Simulation summary

W(NtBu)2(NMe2)2 adsorbed on hydroxylated bixbyite Y2O3(111), with 3.1 bridging OH per nm², coverage 0.52 per nm², intact by ωB97M-V//r2SCAN+rVV10 (remark: not checked against measurements; a bond of the surface opens) → adsorption energy (negative if bound) -2.28 eV
MoO₂Cl₂/Si(100)-(2×1)-F (one F bonded to each dimer atom), coverage 0.85 per nm², intact by r2SCAN+rVV10 (remark: not checked against measurements; a bond of the surface opens) → adsorption energy (negative if bound) -0.85 eV
Sn(OMe)4 adsorbed on α-cristobalite SiO2(101) with 4.9 single silanols per nm², coverage 0.61 per nm², intact by ωB97M-V//r2SCAN+rVV10 (remark: the same calculation in r2SCAN+rVV10 missed its lab check) → adsorption energy (negative if bound) -1.64 eV
TiCl₄/fluorinated w-ZnO(101̄0) (11.9 F nm⁻²), coverage 0.75 per nm², intact by rev-vdW-DF2//r2SCAN+rVV10 (remark: not checked against measurements; partly dissociated, with a bond stretched by over 18%; the surface is metastable, as it has a lower form; at best metastable, as a reacted form is lower in r2SCAN+rVV10; a bond of the surface opens) → adsorption energy (negative if bound) -1.03 eV
SiF4 adsorbed on bare anatase TiO2(101), coverage 0.86 per nm², intact by r2SCAN+rVV10 (remark: not checked against measurements; at best metastable, as a reacted form is lower in r2SCAN+rVV10) → adsorption energy (negative if bound) -0.81 eV
Si2Cl6 adsorbed on fluorinated α-Al2O3(0001), with 15.3 bridging F per nm², coverage 0.73 per nm², intact by r2SCAN+rVV10 (remark: not checked against measurements) → adsorption energy (negative if bound) -0.41 eV
trisilylamine adsorbed on Ge(100)-(2×1), with one H on each dimer atom, coverage 0.78 per nm², intact by HSE06-D3//r2SCAN+rVV10 (remark: not checked against measurements) → adsorption energy (negative if bound) -0.65 eV
atomic I adsorbed on Al/Sc-terminated Al3Sc(111) precovered with 13.8 Al per nm², 1.16 nm² cell by optB88-vdW//rev-vdW-DF2 (remark: the same calculation in rev-vdW-DF2 missed its lab check on clean surfaces) → adsorption energy E_ads (negative = bound) -2.70 eV, change in adsorbate binding energy from the clean surface (positive = weakened, negative = strengthened) 0.36 eV
freestanding MoS₂ monolayer with adsorbed TiBr₄, coverage 0.72 per nm², intact by rev-vdW-DF2//r2SCAN+rVV10 (remark: not checked against measurements) → adsorption energy (negative if bound) -0.46 eV
NH2 adsorbed on Mo(110), with half a layer of O in threefold hollows (2×1), coverage 0.89 per nm², intact by RPBE (remark: not checked against measurements) → adsorption energy (negative if bound) -2.85 eV
HF adsorbed on hydroxylated monoclinic ZrO2(-111), with 4.5 bridging OH per nm², coverage 0.75 per nm², intact by RPA@PBEsol//r2SCAN+rVV10 (remark: not checked against measurements; at best metastable, as a reacted form is lower in r2SCAN+rVV10) → adsorption energy (negative if bound) -0.71 eV
P(CH₃)₃ adsorbate on the aluminum-terminated (001) face of θ-CuAl₂ by optB88-vdW//rev-vdW-DF2 (remark: the same calculation in rev-vdW-DF2 missed its lab check) → adsorption energy E_ads (negative = bound) -1.22 eV, ΔEf (vs. CH₄(g), PH₃(g), H₂(g)) 0.12 eV